First-principles data

| Crystal | Space group | Functional | G-modulus [GPa] | Young's modulus [GPa] | Negative ratio of transverse to axial strain | Volumetric mass density [g/cm^3] | Bulk modulus −V(∂P/∂V) [GPa] | Ranganathan–Ostoja-Starzewski anisotropy index |
|---|---|---|---|---|---|---|---|---|
| FeMoO6Ta | #102 | r²SCAN+U | 84.4 | 222 | 0.32 | 6.94 | 203 | 0.98 |
| Ca<sub>2</sub>NiO<sub>6</sub>Te | P2<sub>1</sub>/c | r²SCAN+U | 73.5 | 190 | 0.29 | 5.18 | 151 | 0.11 |
| TlInS2 | R-3m | r2SCAN | 25.6 | 66.4 | 0.30 | 6.56 | 54.1 | 0.27 |
| CaCoN<sub>3</sub> | C2/m | r2SCAN | 21.6 | 57.9 | 0.34 | 3.18 | 55.1 | 3.6 |
| BaIrP<sub>2</sub>Ru | I-4m2 | r2SCAN | 56.3 | 143 | 0.27 | 8.16 | 98.4 | 1.9 |
| L21 Co<sub>2</sub>SiV | - | r2SCAN | 110 | 287 | 0.30 | 7.33 | 242 | 1.0 |
| Ag2Nb4O7(SeO3)4 | P-1 | r2SCAN | 33.7 | 85.9 | 0.28 | 4.77 | 58.0 | 1.5 |
| AuCLa<sub>2</sub>Ni | P4/mmm | r2SCAN | 35.8 | 95.5 | 0.33 | 8.56 | 95.1 | 1.3 |
| Rb<sub>2</sub>S<sub>3</sub>U | C2/m | r²SCAN+rVV10 | 20.3 | 51.7 | 0.27 | 4.73 | 37.6 | 0.80 |
| BaCaPd<sub>4</sub> | F-43m | r2SCAN | 29.2 | 79.0 | 0.35 | 8.26 | 89.8 | 0.40 |
| BaPd<sub>4</sub>Sr | F-43m | r2SCAN | 30.0 | 80.5 | 0.34 | 8.64 | 85.2 | 0.38 |
| SbSiTa | P4/nmm | r2SCAN | 104 | 252 | 0.21 | 10.1 | 147 | 0.11 |
| In<sub>3</sub>Mg<sub>12</sub>Pd | P4/mmm | r2SCAN | 21.9 | 57.0 | 0.30 | 3.64 | 48.5 | 1.0 |
| Al<sub>3</sub>HfSc<sub>12</sub> | P4/mmm | r2SCAN | 41.4 | 102 | 0.24 | 3.69 | 64.5 | 0.85 |
| IrPPr | I4<sub>1</sub>md | r2SCAN | 48.6 | 131 | 0.35 | 9.97 | 143 | 0.12 |
| N<sub>7</sub>Zr<sub>8</sub> | C2/m | r2SCAN | 134 | 338 | 0.26 | 7.11 | 237 | 0.14 |